formula	case	functional	remark	indium-115 quadrupolar coupling C_Q [MHz]
InGaZnO₄ in a low-density amorphous state at 4.75 g/cm³	In atom (bonded to 5 O; 3.78 Å from the defect) at an O vacancy holding one H (charge +1; as H on metal; the missing O was bonded to 2 In and 1 Ga; nearest metals Ga at 1.8 Å, In at 2.3 Å, In at 2.4 Å, Ga at 3.3 Å and Zn at 3.4 Å)	HSE06 on r²SCAN geometries	such values missed their lab check, which had only other elements; a learned potential made the glass	309